Simulation summary

According to DFT (LDA), ordered Cd0.5Zn0.5Te (010) [No. 26] (d_slab = 7.7 Å) (remark: doubtful: it includes the strain energy of another functional's geometry) has an E_surf of 0.4 J/m^2.
At the DFT-PBEsol level, ordered Mg0.25Zn0.75O (010) [No. 11] (d_slab = 6.0 Å) (remark: doubtful: the cell isn't fully relaxed) shows an E_surf of 1.7 J/m^2.
At the PET-MAD-S 1.6 (machine-learned potential) level, Li4SrBi2 (11-20) [No. 166] (d_slab = 11.9 Å) shows an E_surf of 0.7 J/m^2.
According to r²SCAN+D3(BJ), ScHfIrCu (110) [No. 216] (d_slab = 9.1 Å) has an E_surf of 2.0 J/m^2.
At the vdW-DF3-opt2 level, Ti3Ru2Cu (110) [No. 123] (d_slab = 8.6 Å) (remark: doubtful: it includes the strain energy of another functional's geometry) shows an E_surf of 2.4 J/m^2.
According to DFT-r2SCAN, a (110)-oriented surface of TiB (titanium monoboride) [No. 62] (d_slab = 6.8 Å) has an E_surf of 3.3 J/m^2.
According to DFT-PBEsol, Pd2AuCu3 (110) [No. 123] (d_slab = 4.3 Å) has an E_surf of 1.6 J/m^2.
According to MACE-MPA-0 (machine-learned potential), MnCoO4 (110) [No. 74] (d_slab = 6.0 Å) has an E_surf of 0.9 J/m^2.
At the DFT-HSE06 level, Mg2LaAu4Zn (11-20) [No. 166] (d_slab = 4.5 Å) (remark: doubtful: it includes the strain energy of another functional's geometry) shows an E_surf of 0.9 J/m^2.
At the DFT-PBEsol level, Ba2Pd6GaAs (10-10) [No. 166] (d_slab = 7.6 Å) shows an E_surf of 1.0 J/m^2.
According to DFT-HSE06, Ti3C2N (010) [No. 71] (d_slab = 4.3 Å) (remark: doubtful: it includes the strain energy of another functional's geometry) has an E_surf of 1.9 J/m^2.
At the DFT-r2SCAN level, β-tellurium trioxide (10-10) (d_slab = 5.7 Å) shows an E_surf of 1.4 J/m^2.